{"compound": "a free-standing (111) film of 5 cation layers cut from rhombohedral (R3) HfO2", "system": "indexed on a 5.1 × 5.1 × 5.1 Å cell, with 2 H2O taken up on each face per 44 Å² cell, faces named by its polarization as cut", "method": "r²SCAN+rVV10", "remark": "not checked against measurements; the film left that phase as it relaxed, and what it became depends on the search", "average M–OH distance for OH bridging 2 metal centers on the P+ side [angstrom]": 2.12, "mean q_Bader of OH bound to 2 cations (P+ surface) [e]": -0.68}